PBEsol ΔSCF on r2SCAN+rVV10 geometries predicts that a surface Cu atom (bonded to 8 Cu, and to 2 C of the adsorbate; level with the adsorbate-free surface's top heavy atom; one of 2 alike) beside intact adsorbed aniline on pristine copper (100) substrate (adsorbate coverage of 0.99 per nm²) (remark: its lab check passed, but had no case like this) has an EB(Cu 2p3/2) (EF = 0, calibrated to one experimental line) of 932.77 eV and a Cu 2p3/2 BE shift from the substrate signal of -0.04 eV.
r2SCAN+rVV10 gives single Nb atom on free-standing monolayer 1H-WSe2 with a V_WSe6 vacancy complex (one W and its six Se neighbours missing) (remark: this method missed its lab check; the top is a crossing of two electronic states; includes a lasting relaxation of the sheet; the empty opening is metastable) an ETS (through-sheet penetration, free atom = 0) of -7.68 eV, an energy relative to bulk Nb at the transition state for passing through of -0.91 eV and a saddle-point energy for permeation through the sheet, relative to an adatom on the pristine sheet of -5.98 eV.
transition-state theory on HSE06-D3(BJ)//r2SCAN+rVV10 gives the reaction N-SiH(NH2)(NMe2)* + NH3 → N-SiH(NH2)2* + HNMe2 (co-reactant's ligand exchange; following N-H* + SiH(NMe2)3 → N-SiH(NMe2)2* + HNMe2 and then N-SiH(NMe2)2* + NH3 → N-SiH(NH2)(NMe2)* + HNMe2; the grafted Si is bonded to one NH of the surface) on β-Si3N4(0001) surface with 6.0 NH2/nm² and 6.0 NH/nm² (1.50 nm² surface cell) (remark: r2SCAN+rVV10 missed its lab check on barriers) a log10 of the number of barrier crossings per second per free site from the gas at 1 Torr and 100 °C of -13.0, a log10 of the number of barrier crossings per second per free site from the gas at 1 Torr and 200 °C of -9.9, a log10 of the number of barrier crossings per second per free site from the gas at 1 Torr and 300 °C of -7.9, a log10 of the number of barrier crossings per second per free site from the gas at 1 Torr and 400 °C of -6.4, a log10 of the rate constant (s⁻¹) for reaction from the adsorbed state at 100 °C of -7.5 and a log10 of the rate constant (s⁻¹) for reaction from the adsorbed state at 200 °C of -3.7.
r2SCAN+rVV10 gives the band of the antisymmetric deformation of CH3 bonded to O (2 modes per cell) at the reacting site after the step O-H* + Hf(MeCp)2Me(OMe) → O-Hf(MeCp)Me(OMe)* + MeCpH on hydroxylated α-cristobalite SiO2(101) (single silanols, 4.9 OH/nm²) (1.6 nm² supercell) (remark: such values missed their lab check in r2SCAN+rVV10; the product may have lower forms) a lowest harmonic normal-mode frequency within the band of 1481 cm^-1 and a harmonic wave number of the uppermost mode in the band of 1488 cm^-1.
DFT-HSE06 predicts that a pair made of B replacing C and Mg replacing Si (BC–MgSi) in 4H-silicon carbide (4H polytype, charge 0, spin 1/2, on the hexagonal site of Si and the quasi-cubic site of C, about C1 symmetry, nucleus: Mg with 3 C at 2.05 to 2.15 Å and 1 B at 2.29 Å, part of the defect, 2.15 Å from the atom with the most spin) (remark: this charge is never the stable one; the isotropic part lacks core polarization) has a principal value of A(²⁵Mg) with the lowest magnitude of 5.94 MHz, a ²⁵Mg HFC principal component Aii (middle in magnitude) of 15.2 MHz and a magnesium-25 hyperfine interaction along the principal axis of strongest coupling of 16.4 MHz.
r2SCAN+rVV10//rev-vdW-DF2 predicts that the reaction Ni(CH2CHCH2)(Cp)* → Ni(CH2CCH2)(Cp)* + H* on Ni-terminated δ-Ni2Si(100) (axes b < a < c) precovered with 22.9 Ni per nm² (1.05 nm² cell) (remark: the same calculation in rev-vdW-DF2 missed its lab check on clean surfaces' barriers; may include the slab's own magnetism; the program warned about an electronic state) has an energy of the activated complex relative to the reactant in the gas phase of -3.01 eV and a transition-state destabilization relative to the clean surface, both energies referenced to the gas (positive = less stable) of -0.96 eV.
rev-vdW-DF2 predicts that Fe_6 on hydroxylated monoclinic HfO2(-111) (2.3 terminal, 2.3 bridging OH per nm²) (unreacted with the surface) (remark: the same calculation in r2SCAN+rVV10 missed its lab check; rests on an intact structure that is metastable against reacting with the surface; the flat form isn't level) has an energy change on going from the flat-lying to the heaped or upright form of -1.65 eV.
r2SCAN+rVV10 gives CoCp(CO)2 adsorbed on hydroxylated bixbyite In2O3(111), with 3.4 bridging OH per nm² (coverage 0.56 per nm², intact) (remark: a bond of the surface opens) a shortest adsorbate–surface Co–In distance of 2.84 Å, a shortest adsorbate–surface O–In distance of 2.25 Å, a shortest adsorbate–surface C–O distance of 1.41 Å, a largest change in Co-C bond length on adsorption of 0.124 Å, a largest change in C-O bond length on adsorption of 0.090 Å and a largest C-C bond length change, adsorbed minus free molecule of -0.014 Å.
r2SCAN+rVV10//rev-vdW-DF2 gives the reaction Ir(C2H4)2(Cp)* → Ir(C2H4)2* + (Cp)* on Ir(211) (remark: the same calculation in rev-vdW-DF2 missed its lab check; an adsorbate's ring lies on the surface, and has nearly left its metal; the saddle has no imaginary mode on a rigid slab; it probably has a faster way to split) a forward barrier Ea,fwd, referenced to the adsorbed reactant of 0.01 eV.
ωB97M-V without VV10//ωB97X-D3(BJ) predicts that gaseous La(iPr-fmd)3 (name: tris(N,N'-diisopropylformamidinato)lanthanum) (remark: not checked against measurements) has an α_iso (static, electronic) of 52.4 Å3.
DFT-PBEsol predicts that the band of the antisymmetric deformation of CH3 bonded to three Mo (2 modes per cell) at the reacting site after the step AlMe3 → AlMe2* + Me* on pristine Mo(110) slab (1.1 nm² supercell) (remark: such values missed their lab check in r2SCAN+rVV10; the product may have lower forms) has an intensity-weighted harmonic frequency ΣI_iω_i/ΣI_i of 1235 cm^-1.
DFT-r2SCAN gives a Zn atom (bonded to 3 O and 1 H; to 4 O without the defect; 1.68 Å from the defect) at interstitial H (charge -1; as H on metal; nearest metals Zn at 1.6 Å, Zn at 1.7 Å, Ga at 2.5 Å, Zn at 2.9 Å and Zn at 2.9 Å) in amorphous Ga-Zn oxide (Ga:Zn = 1:2) (remark: not checked against measurements; a learned potential made the glass; usually not the lowest form at this charge; includes a lasting rearrangement of the glass; without the cell's charged background, about 0.2 eV higher per unit of positive charge; with the core hole its sign may differ) an initial-state ΔBE(Zn 1s) vs. the Zn mean in the defect-free film of 0.16 eV and an initial-state ΔBE(Zn 1s) vs. the same atom without the defect of 0.87 eV.
HSE06-D3(BJ)//r2SCAN+rVV10 predicts that the reaction Sn* + 4 F* + 3 CF3COOH(g) → Sn vacancy + SnF(CF3COO)3(g) + 3 HF(g) at a top Sn atom (originally bonded to 6 F) on SnF4(001) slab (surface unit cell of 1.65 nm²) (remark: r2SCAN+rVV10 missed its lab check on which materials etch) has an overall reaction energy per removed atom of 3.85 eV.
RPBE//rev-vdW-DF2 predicts that Al(N(CH3)2)3Cl on Al-terminated Ni2Al3(10-11) (remark: the same calculation in rev-vdW-DF2 missed its lab check) has an energy of formation from Al(s), CH4(g), NH3(g), HCl(g) and H2(g) of 3.95 eV.
r2SCAN+rVV10 gives the surface obtained by adsorbing 10.9 HBr per nm² on the bare (001) face of anatase TiO2 (surface unit cell of 1.28 nm²) (remark: a lower structure may exist; a rebuilt layer, which a real surface needn't reach; the starting surface has a lower form) a pre-modification mean Bader charge, lifted surface Ti bonded to 3 added Br of 2.29 e, a mean Bader charge of lifted surface Ti bonded to 3 Br from the added atoms, after modification of 1.99 e, an average length on the unmodified surface of the back bonds to O that stay intact, for surface Ti later lifted and bonded to 3 added Br of 1.936 Å and a mean intact Ti–O back-bond length after modification for a raised surface Ti atom bound to 3 added Br of 1.747 Å.
r2SCAN+rVV10 gives one Kr atom in LaAlO3 in the amorphous state (at one cell's bottleneck, in a ring of 1 Al, 4 La and 5 O atoms, centred 1.32 Å from the nearest atom of the undisturbed glass, closest contact Kr to O 2.73 Å, at the transition state) (remark: a learned potential made the glass; bonds of the glass change; a lower path may be missing) a Kr Bader charge of 0.00 e, a maximum atomic displacement of the glass of 1.72 Å and a ΔE_strain of the amorphous host of 3.90 eV.
DFT-PBEsol gives Ga migration by the interstitial mechanism in wurtzite BeO (P63mc) (path: the lowest for long-range travel within one plane, charge +3) (remark: not checked against measurements) a migration energy barrier of 2.09 eV, a migration volume ΔVm = ∂Em/∂P of 2.4 Å3, a strain derivative of the migration barrier for biaxial strain in the (001) plane (tensile positive) of -16 meV/%, a lowest (signed) strain coefficient of the migration energy among orientations, under uniaxial tension along [100] of -14 meV/% and a (∂Em/∂ε)_max over orientations, uniaxial stress along [100], tension positive of 10 meV/%.
DFT-PBEsol predicts that Re_6 cluster on the clean RuAl(110) surface (minimum-energy surface-parallel geometry) has a minimum Re–Re distance within the cluster of 2.31 Å, a shortest interatomic distance to Ru in the surface of 2.39 Å, a Bader charge transfer from the cluster to the support (positive when the cluster loses electrons) of -1.23 e, a sum of the Hirshfeld spin moments of the cluster atoms of 0.0 μ_B and an adhesion energy of the cluster to the support, without cluster relaxation energy (positive = attractive) of 21.30 eV.
DFT-HSE06 predicts that C on O's site with added H near the interface of amorphous Al2O3 on β-Ga2O3(-201) (depth 3.4 Å in β-Ga2O3 (from interface 1)) (remark: one site in one model; includes a wider rearrangement of the stack; an unsure charge correction; its depth differs with its charge; the passivant doesn't stay bonded at the defect; not checked against measurements) has a dissociation energy for release of a free H atom, defect charge q = +4 in both initial and final states of 1.54 eV, a binding energy (positive if bound) relative to a free H atom (Fermi level at the VBM of β-Ga2O3) of 4.75 eV and a binding energy (positive if bound) relative to a free H atom (Fermi level at mid-gap of β-Ga2O3) of 2.65 eV.
LAK on r2SCAN geometries gives an O atom (neighbours Ga at 1.85 Å (which has 4 O), Ga at 1.90 Å (3 O), In at 2.16 Å (5 O), Zn at 2.40 Å (5 O); 3.81 Å from the defect) at an O vacancy holding one H (charge 0; as H on metal; the missing O was bonded to 2 Ga and 1 Zn; nearest metals Ga at 2.0 Å, Zn at 2.0 Å, Ga at 2.1 Å, Ga at 3.4 Å and Zn at 3.9 Å) in amorphous In-Ga-Zn oxide (In:Ga:Zn = 1:3:2) (remark: not checked against measurements; a learned potential made the glass; this form is never the stable one in HSE06) a contact hyperfine parameter for O-17 of -61.6 MHz, a principal value of A(¹⁷O) with the smallest magnitude of -51.7 MHz, a principal ¹⁷O hyperfine coupling constant of intermediate magnitude of -51.9 MHz and a largest-magnitude ¹⁷O A-tensor principal component of -81.2 MHz.
DFT-HSE06 gives V_Si close to the interface of Si grown pseudomorphically on Si0.75Ge0.25(001) (depth 2.0 Å in Si (interface 1), site coordinated by 4 Si) (remark: one site in one model; this method missed its lab check) a Fermi-contact term A_iso for Si-29, atom of highest spin density, q = -1 of -369.0 MHz.
binary-encounter-Bethe (BEB) theory on G0W0 levels//ωB97X-D3(BJ) predicts that gaseous GeI3 (name: triiodogermyl radical) (remark: not checked against measurements) has an electron-impact ionization rate constant (Maxwellian EEDF, Te = 2 eV) of 1.2e-15 m³/s, an electron-impact ionization rate constant (Maxwellian EEDF, Te = 3 eV) of 8.6e-15 m³/s, an electron-impact ionization rate constant (Maxwellian EEDF, Te = 5 eV) of 4.6e-14 m³/s and an electron-impact ionization rate constant (Maxwellian EEDF, Te = 10 eV) of 1.9e-13 m³/s.
transition-state theory on RPBE predicts that an isolated cobalt adatom on the (111) surface of aluminum subjected to 1.5% tensile biaxial strain (remark: not checked against measurements; a lower route may have been missed; the adatom is metastable, as it's lower once it enters or rearranges the surface; functionals disagree on its spin; the prefactor is assumed, and may be tenfold off) has a hop frequency per pathway in the easiest direction at 25 °C of 1.7e+07 s⁻¹, a hop frequency per pathway in the easiest direction at 100 °C of 2.8e+08 s⁻¹, a hop frequency per pathway in the easiest direction at 250 °C of 7.4e+09 s⁻¹ and a hop frequency per pathway in the easiest direction at 400 °C of 4.8e+10 s⁻¹.
r2SCAN+rVV10 gives the N-decorated V_O near the interface between amorphous Al2O3 and monolayer WSe2 (a-Al2O3 side of interface 1, d = 1.7 Å) (remark: one site in one model; not checked against measurements) a passivation energy relative to molecular N2, EF at mid-gap of single-layer WSe2, negative when exothermic of -1.15 eV and a passivation reaction energy (negative if exothermic) from NH3, releasing 3/2 H2 (Fermi level at mid-gap of monolayer WSe2) of -0.15 eV.
DFT-HSE06 gives a pair made of Ca replacing Y and an interstitial H atom (Ca_{Y}–H_{i}) in cubic yttrium oxide (Ia-3) (charge -1, spin 1/2, on the Y site with 6 O at a mean 2.28 Å, about C1 symmetry, nucleus: O with 4 Y at 2.24 to 2.34 Å and 1 H at 2.54 Å, 2.54 Å from the atom with the most spin, mean of 2 alike) (remark: this charge is never the stable one) a p-projected spin magnetization within the atom's PAW sphere of 0.034 electrons.
HSE06 ΔSCF predicts that a Zn atom (bonded to 4 O at 1.86 to 2.02 Å; 2.0 Å from the defect's centre; 1.9 Å into the amorphous In3GaZn2O8 from the interface) at N on O's site with added H (charge +5; spin moment 1 μB; 1.8 Å into the amorphous In3GaZn2O8 from the interface) in a stack of amorphous HfO2/amorphous In3GaZn2O8 heterostructure (remark: atoms' shifts narrowly missed their lab check; one small model of the interface; the mean of any spin-split line; includes a wider rearrangement of the stack; atoms move off their sites) has a ΔBE (Zn 2p, same atom, with defect minus without) of 1.24 eV.
DFT-r2SCAN predicts that an O atom (of a hydroxyl; neighbours Zn at 2.00 Å (which has 4 O), In at 2.14 Å (5 O), In at 2.15 Å (5 O); H at 0.980 Å; 0.98 Å from the defect) at an O vacancy with two H 3.6 and 3.9 Å away (charge +2; as one H on metal and a hydroxyl; the missing O was bonded to 1 In and 3 Zn; the metals nearest to the vacant site are Zn at 1.7 Å, Zn at 2.2 Å, Zn at 2.2 Å, In at 2.5 Å and Zn at 3.0 Å) in amorphous oxide with a metal composition of In:Ga:Zn = 2:1:3 (remark: such values missed their lab check; a learned potential made the glass) has a C_Q (e²qQ/h) of ¹⁷O of -5.53 MHz and an EFG asymmetry parameter η of 0.11.
DFT-HSE06 gives a pair made of C replacing N and O replacing N (CN–ON) in BN (boron nitride) (F-43m) (charge +1, spin 1/2, about C1 symmetry, nucleus: B with 1 C at 1.53 Å, 2 N at 1.53 to 1.54 Å and 1 O at 1.67 Å, 1.53 Å from the atom with the most spin) a boron-11 quadrupole coupling constant (QCC) of 3.01 MHz, an EFG asymmetry parameter η of 0.65, a spin density integrated over the atom's Voronoi cell of 0.001 electrons, an atomic s spin population ρs (PAW sphere) of -0.003 electrons and a p-projected spin magnetization within the atom's PAW sphere of -0.005 electrons.
r2SCAN ΔSCF on r2SCAN+rVV10 geometries predicts that a surface Co atom (bonded to 9 Co, and to Al of the adsorbate; 0.2 Å above the adsorbate-free surface's top heavy atom; one of 2 alike) beside the adsorbed product of the step AlHMe2 → AlMe2* + H* on pristine cobalt (0001) substrate (adsorbate coverage of 1.19 per nm²) (remark: its lab check passed, but had no case like this; the product may have lower forms; about the mean of a spin-split line) has a Co 2p3/2 BE shift from the substrate signal of -0.06 eV, an initial-state term of ΔEB(Co 2p3/2) relative to the substrate line of -0.13 eV and a Co 2p3/2 XPS shift due to final-state effects, measured from the substrate's own peak of 0.07 eV.
TASK on r2SCAN geometries predicts that Ge-substituted AlAs (F-43m, Al-site dopant fraction 6.25%, dopant concentration 1.4×10²¹ cm⁻³) (neutral dopants in a periodic supercell, undoped r2SCAN lattice parameters, without SOC) (remark: not checked against measurements) has a theoretical majority-channel Ge s gap-level centroid, E − E_VBM of 1.98 eV, a theoretical lower band edge of the majority-spin Ge s defect band within the gap, above EV of 1.75 eV, a theoretical top of the majority-spin-channel Ge s defect band in the gap, referenced to the VBM of 2.08 eV, a filling of the majority-spin germanium s level in the gap of 98 % and a fraction of the majority-spin Ge s in-gap state localized on Ge of 31 %.
DFT (LDA) predicts that non-polar orthorhombic (Pbcn) Hf0.5Zr0.5O2 with Se on 6.25% of the anion sites (zero pressure, one Hf16Zr16O60Se4 SQS) (remark: not checked against measurements) has a smallest of the three pseudocubic lattice parameters of 5.044 Å, a pseudocubic lattice parameter bpc, with apc ≤ bpc ≤ cpc of 5.200 Å and a longest pseudocubic lattice constant of 5.563 Å.
DFT-r2SCAN predicts that polar orthorhombic (Pca21) Hf0.5Zr0.5O2 with Ba on 3.12% of the cation sites and compensating vacancies on 1.56% of the O sites ((111) film at +2% biaxial strain, one quasi-random Zr16Hf15BaO63 cell, uniform polarization reversal with the polar and spacer layers swapping roles) (remark: not checked against measurements) has an energy offset of the reversed-polarization state from the starting state, without dopant migration of 15.4 meV per formula unit and a Ps = ΔP/2 along the c axis of 42.1 μC cm⁻².